thallium zirconium selenide (Tl2ZrSe3) (P21/m), (010) surface, 8.0 Å slab by DFT-LDA -> computed Eg 1.79 eV
ScZr4Cu intermetallic (P4/mmm), (110) surface, 8.9 Å slab by r²SCAN -> computed Eg 0.00 eV
Ca2AsI (11-20) surface (R-3m), 4.3 Å slab by HSE -> valence band maximum below the vacuum level 4.39 eV
NiTiGe half-Heusler by HISS -> isotropic shear modulus μ (Hill approximation) 100.3 GPa, E_Hill 252.6 GPa, elastic constant C11 284.7 GPa, elastic constant C12 120.6 GPa, elastic constant C44 114.7 GPa, Poisson's ratio (Hill) 0.260
La3Pt2Cu4 intermetallic (C2/m), (110) surface, 7.9 Å slab by r²SCAN -> E_surf 1.22 J m⁻²
Au2CuSn3 (P6322), (11-20) surface, 11.1 Å film by r²SCAN -> DOS near EF (about ±0.2 eV) 0.454 states/eV per atom
silver chromium titanium sulfide (AgCrTiS4) (I212121), Te at the S position (next to 1 Ag, 2 Cr and 1 Ti), 1-in-16 replacement by GGA-PBEsol -> total magnetization of the cell 12 μB, largest atomic spin magnetic moment 2.659 μB
titanium tantalum carbide (Ti3TaC) (C2/m), F at the C position, 1-in-6 replacement by HSE (remark: doubtful: it relaxed to a cell whose proportions differ from the given one's by over 8%) -> DOS near EF (about ±0.4 eV) 0.608 states/eV per atom